Simulation summary

Q: What does r2SCAN meta-GGA give for the (100) surface of Sr2Ga2S5 (Pbca) (ending in half a plane of Sr2S2 over S, from the bulk band edges)?
A: The electron affinity is 2.14 eV.

Task: estimate the HSE06 hybrid DFT result for the (21-34) surface of Y3AlO6 (R-3) (ending in Y2O3 over YO3, from the bulk band edges).
Answer: electron affinity -0.28 eV

Q: What does HSE06 hybrid DFT give for the (110) surface plane of BaAl2Te4 (P4/nbm) (top layer a half-occupied layer of Ba, then Te, from the bulk band edges)?
A: The electron affinity is 1.98 eV.

Task: estimate the r2SCAN meta-GGA result for the (010) surface plane of ZnGaON (Pca21) (top layer ZnO, then GaN, from the bulk band edges).
Answer: electron affinity 4.01 eV

Task: estimate the HSE06 hybrid DFT result for the (10-1) surface of Ba2Cu(OH)6 (P21/c) (ending in H over O, from the bulk band edges).
Answer: electron affinity 1.07 eV

Task: estimate the r2SCAN meta-GGA result for the (001) surface plane of ScSe2 (C2/m) (top layer Se, then ScSe, from the bulk band edges).
Answer: electron affinity 4.72 eV

Task: estimate the r2SCAN meta-GGA result for the (001) surface of PrSc3(BO3)4 (C2/c) (ending in 2 O over Sc, from the bulk band edges) (remark: 4f levels left out).
Answer: electron affinity 2.14 eV

Task: estimate the HSE06 hybrid DFT result for the (001) surface plane of Sr2Cu(PO4)2 (C2/m) (top layer O, then O and Sr, from the bulk band edges).
Answer: electron affinity 3.20 eV